{"formula": "zinc-blende GaAs", "sg": "F-43m", "case": "Be on Ga's site next to Se on As's site, charge 0", "xc": "r2SCAN", "remark": "such values missed their lab check; one k-point can split like atoms by about 0.3 eV", "initial-state As 3d binding-energy shift from the perfect crystal (mean over 3 atoms 2.9 Å from the defect's centre) [eV]": -0.26, "initial-state As 3d binding-energy shift from the perfect crystal (mean over 2 atoms 5.1 Å from the defect's centre) [eV]": 0.10}